Computed values

crystal & system & method & remark & result \\
\hline
monoclinic HfO2 & substitutional Ti impurity at the Hf site complexed with a H interstitial defect, N↑ − N↓ equivalent to 1 μB at q = -2 and 2 μB at q = -3 & HSE06 hybrid DFT & the pair isn't bound at some charges; such values missed their lab check & relaxation energy (charge -2, from the geometry of charge -3) 0.99 eV; Huang Rhys factor (charge -2, from the geometry of charge -3) 18; effective phonon energy (charge -2, along the -2/-3 configuration coordinate) 49 meV; effective phonon energy (charge -3, along the -2/-3 configuration coordinate) 45 meV \\
4H-SiC & C monovacancy complexed with a H interstitial defect, at the k site of C, total magnetic moment 0 μ_B for q = +1 and 1 μ_B for q = 0 & r2SCAN meta-GGA & such values missed their lab check & relaxation energy (charge +1, from the geometry of charge 0) 0.43 eV; Huang Rhys factor (charge +1, from the geometry of charge 0) 7.9; effective phonon energy (charge +1, along the +1/0 configuration coordinate) 48 meV; relaxation energy (charge 0, from the geometry of charge +1) 0.41 eV; Huang Rhys factor (charge 0, from the geometry of charge +1) 7.5; effective phonon energy (charge 0, along the +1/0 configuration coordinate) 47 meV \\